Within PET-OMat-S (machine-learned potential), Cu2HgSiSTe2Se in Cm (remark: without LO-TO splitting) is found to have a maximum zone-center phonon frequency (no LO-TO splitting) of 437 cm^-1.
Within r2SCAN, AgCsSeF<sub>6</sub> in P312, No. 149 is found to have a minimum optical phonon frequency ω<sub>min</sub> at the Γ point (imaginary modes negative) of -68.48 cm^-1, a mean high-frequency relative permittivity of 2.276, a zero-frequency electronic refractive index (directional average) of 1.508 and a linear birefringence (e-ray index minus o-ray index) of -0.093.
Be2PdO4 in Cmmm was studied in LDA, where its hole effective mass m<sub>h</sub>* harmonically averaged over directions equals 1.936 m_e.
Within r2SCAN, Bi<sub>2</sub>Cd<sub>2</sub>RbCs in P4mm, No. 99 (at the lattice parameters of CsRbMg<sub>2</sub>Bi<sub>2</sub>) is found to have a N(E) within ~0.2 eV of E<sub>F</sub> of 0.082 states/eV per atom.
Within r2SCAN, 1T-SiTe2 in P-3m1 (-1.2% biaxial strain in the (0001) plane) (remark: doubtful) is found to have a N(E) within ~0.2 eV of E<sub>F</sub> of 0.389 states/eV per atom and a mean Fermi velocity ⟨v<sub>F</sub>⟩ of 5.625 10⁵ m/s.
Within MN15-L, CdPbGeO4 in Pmc21 (+1.6% biaxial strain in the (100) plane, other dimensions held) is found to have a N(E) within ~0.4 eV of E<sub>F</sub> of 0.103 states/eV per atom.
Within r2SCAN, NbFr<sub>2</sub>OF<sub>5</sub> in I4mm, No. 107 (remark: without LO-TO splitting) is found to have a maximum zone-center phonon frequency (no LO-TO splitting) of 889 cm^-1.
Within PBEsol+DMFT, Sc2TaRu3Si3 in Amm2 is found to have a largest persistent d-electron local moment in the paramagnet of 0.086 μB, a largest instantaneous d-shell moment m<sub>inst</sub> of 1.473 μB and a mass enhancement m*/m of 1.117.
SiSbH in P3m1, No. 156 was studied in LDA, where its theoretical smallest direct gap equals 1.823 eV.
In experiments on In2Au (Fm-3m), the density is 10.3 g/cm³. In<sub>2</sub>Au in I4/mcm, No. 140 was studied in r2SCAN, where its a-axis length equals 6.791 angstrom, its cell parameter along the c axis equals 5.784 angstrom, its mass density equals 10.62 g/cm³ and its mean nearest-neighbour distance equals 2.931 angstrom.
Ge<sub>3</sub>S<sub>2</sub>Se in Cmcm, No. 63 was studied in PET-OMAD-S (machine-learned potential), where its minimum optical phonon frequency ω<sub>min</sub> at the Γ point (imaginary modes negative) equals -100.7 cm^-1.
PdTi<sub>6</sub>Sb in Pm-3, No. 200 was studied in MACE-MPA-0 (machine-learned potential), where its ΔH<sub>f</sub> equals -0.38 eV/atom.